Simulation summary

When Ge_Sn in kesterite-type Cu2ZnSnS4 (1 in 4) is calculated with DFT (PBEsol) (remark: doubtful: it includes the strain energy of another functional's geometry), the substitution energy is -0.1 eV.
When the (100) surface of TiTaSi2 (Immm) (5.4 Å film) is calculated with DFT (PBE), the mean distance to the nearest neighbour is 2.580 Å, the distance between the film's outermost nuclei is 3.701 Å and the shortest distance between two atoms is 2.547 Å.
When NaFeAs (P4/nmm) is calculated with WC, the theoretical band gap is 0.0 eV.
When a (100) film of TiNiSi2 (about 8 Å thick (on the ordered crystal's own axes), with Nb for the outermost Ti) is calculated with DFT (PBEsol), the density of states within about 0.2 eV of the Fermi level is 0.524 states/eV per atom.